Calculated properties

| crystal | method | remark | length of the breaking W-Br bond in the transition state [Å] | Br-Al bond length in the transition state (forming bond) [Å] | net QTAIM charge on the adsorbate in the transition state [e] |
|---|---|---|---|---|---|
| WBr5* + Al* -> WBr4* + AlBr* on W (110) | rev-vdW-DF2 | the saddle has no imaginary mode on a rigid slab; close to its periodic image, so may depend on the cell's size; further bonds break past the saddle | 2.71 | 3.10 | -1.03 |